HSE06 (relaxed in HSE06) gives interstitial O in a non-crystalline In-Ga-Zn mixed oxide (In:Ga:Zn = 2:1:3 by moles of metal) (at a site where it rests at charge 0 as a peroxide ion, with O bonded to Zn at 2.01 Å, Ga at 2.13 Å, Zn at 2.39 Å, and O bonded to Zn at 1.98 Å, Zn at 2.09 Å, In at 2.50 Å) (remark: a learned potential made the glass; not checked against measurements, and a related check on crystals missed; one site in one model; includes a lasting rearrangement of the glass) an E_CBM - E(2-/1-) of 0.73 eV, an E(2-/0) - E_VBM of 1.76 eV and an E(2-/1-) - E_VBM of 1.44 eV.
r2SCAN meta-GGA gives interstitial H in amorphous In-Ga-Sn-Zn oxide (In:Ga:Sn:Zn = 2:1:1:2) (mean over sites) (remark: a learned potential made the glass; not checked against measurements; the RPA puts such levels lower in energy; some of its traps are shallow in r2SCAN, and may ionise in a larger cell) an E_CBM - E(1-/1+) of -1.01 eV and a CTL (+1/-1) depth from the CBM, including any downhill hop at each charge of -1.03 eV.
DD-PBE0 gives substitutional N on the O site in amorphous In-Ga-O (In:Ga = 1:5) (at an O site with original bond lengths of 1.86 and 1.89 Å (Ga–O) and 2.08 Å (In–O)) (remark: a learned potential made the glass; not checked against measurements, and a related check on crystals missed; one site in one model; includes a lasting rearrangement of the glass) an E_CBM - E(1-/1+) of 2.17 eV and an E(1-/1+) - E_VBM of 2.26 eV.
r2SCAN meta-GGA predicts that oxygen vacancy (V_O) in amorphous indium gallium zinc oxide with In:Ga:Zn = 3:1:1 (168-atom model no. 7) (remark: a learned potential made the glass; not checked against measurements; the RPA puts such levels lower in energy) has a +2/0 transition level depth below the conduction band edge, from the global-minimum site of each charge state of -0.68 eV.
HSE06 (relaxed in HSE06) gives oxygen vacancy (V_O) in amorphous indium tungsten zinc oxide with In:W:Zn = 3:1:2 (site-averaged value) (remark: a learned potential made the glass; not checked against measurements; the RPA puts such levels lower in energy; single trapped electrons weren't searched, and may be lower in hybrids; at some sites another trap is over 1 eV lower) a +2/0 charge transition level below the conduction-band edge, without any site change between charge states of 0.48 eV.
HSE06 (relaxed in HSE06) gives interstitial O in amorphous In-Zn oxide (In:Zn = 1:1) (at a site where it rests at charge 0 as a peroxide ion, with O bonded to Zn at 1.99 Å, Zn at 2.16 Å, In at 2.21 Å, and O bonded to Zn at 2.12 Å, Zn at 2.19 Å, In at 2.30 Å) (remark: a learned potential made the glass; not checked against measurements, and a related check on crystals missed; one site in one model; includes a lasting rearrangement of the glass) an E_CBM - E(1-/0) of 0.40 eV, an E_CBM - E(2-/1-) of 1.06 eV, an E(2-/0) - E_VBM of 1.39 eV and an E(2-/1-) - E_VBM of 1.06 eV.
r2SCAN meta-GGA predicts that interstitial O in amorphous In-Ga oxide (In:Ga = 3:1) (at a site where it rests at charge 0 as a peroxide ion, with O bonded to In at 2.09 Å, In at 2.23 Å, and O bonded to In at 2.20 Å, In at 2.22 Å) (remark: a learned potential made the glass; not checked against measurements, and a related check on crystals missed; the RPA puts such levels lower in energy; one site in one model) has an E_CBM - E(2-/0) of 0.50 eV.
r2SCAN meta-GGA gives O interstitial in amorphous Ga2O3 (at the position where it settles into a peroxide moiety at charge 0, one O bridging Ga atoms at 1.95 and 1.97 Å, the other bridging Ga atoms at 1.91 and 2.03 Å) (remark: a learned potential made the glass; not checked against measurements, and a related check on crystals missed; a single hole may be bound too weakly; one site in one model; includes a lasting rearrangement of the glass) an E_CBM - E(2-/1-) of 1.60 eV and an E(2-/1-) - E_VBM of 0.81 eV.
DD-PBE0 gives interstitial O in a non-crystalline In-Ga-Zn mixed oxide (In:Ga:Zn = 2:3:1 by moles of metal) (site hosting a peroxide anion at net defect charge 0, cation–O distances 1.97 Å (Ga), 2.33 and 2.57 Å (both In) for one atom, 2.28 and 2.43 Å (both In) for the other) (remark: a learned potential made the glass; not checked against measurements, and a related check on crystals missed; a single hole may be bound too weakly; one site in one model) an E_CBM - E(1-/0) of 1.37 eV, an E_CBM - E(2-/1-) of 1.90 eV, an E(1-/0) - E_VBM of 2.48 eV and an E(2-/1-) - E_VBM of 1.94 eV.
HSE06 hybrid DFT gives O interstitial in low-density amorphous InGaZnO4 (4.75 g/cm³) (at a site where it rests at charge 0 as a peroxide ion, with O bonded to Ga at 1.90 Å, In at 2.28 Å, and O bonded to Zn at 2.15 Å, In at 2.25 Å, In at 2.26 Å) (remark: a learned potential made the glass; not checked against measurements, and a related check on crystals missed; the RPA puts such levels lower in energy; one site in one model; includes a lasting rearrangement of the glass) an E_CBM - E(2-/0) of 1.32 eV.
HISS predicts that interstitial molecular O2 in amorphous gallium zinc oxide (Ga:Zn = 1:1) (located by a void, where at net charge 0 it sits as triplet molecular O2, one end forming a 2.33 Å Zn–O bond and the other O free of metal bonds) (remark: a learned potential made the glass; not checked against measurements, and a related check on crystals missed; one site in one model) has an E_CBM - E(1-/0) of 1.99 eV.
HSE06 hybrid DFT gives interstitial O in a non-crystalline In-Ga-Zn mixed oxide (In:Ga:Zn = 3:2:1 by moles of metal) (site hosting a peroxide anion at net defect charge 0, cation–O distances 1.88 Å (Ga) and 2.26 Å (In) for one atom, 2.10 and 2.24 Å (both In) for the other) (remark: a learned potential made the glass; not checked against measurements, and a related check on crystals missed; the RPA puts such levels lower in energy; one site in one model) an E_CBM - E(2-/0) of 0.86 eV.
DD-PBE0 gives F on O's site in amorphous In-Zn oxide (In:Zn = 5:1) (at an O site originally bonded to In at 2.04 Å, In at 2.06 Å, In at 2.08 Å) (remark: a learned potential made the glass; not checked against measurements; one site in one model; one of its charges may have a lower form; the ion has left its site, so it's more like an interstitial near a neutral vacancy; it settled at another place or with other bonds) an E_CBM - E(1-/1+) of -0.69 eV.
DD-RSH-CAM gives O_{i} in GeAsSe (#52) (remark: a charge may not be stable; a lower state may be missing; this method missed its lab check) an E_CBM - E(2-/0) of 0.23 eV.
r2SCAN meta-GGA gives an H-occupied O vacancy in amorphous In-Ta oxide with In:Ta = 5:1 (site-averaged value) (remark: a learned potential made the glass; not checked against measurements; the RPA puts such levels lower in energy; single trapped electrons weren't searched, and may be lower in hybrids; at some sites another trap is over 1 eV lower) an E_CBM - E(1-/1+) of -0.86 eV and a CTL (+1/-1) depth from the CBM, including any downhill hop at each charge of -0.97 eV.